CCSD(T)//ωB97X-D3(BJ) gives the gas-phase dissociation ScCl2(OMe) → ScCl(OMe) + Cl (remark: not checked against measurements) a bond dissociation energy at 0 K of 5.31 eV.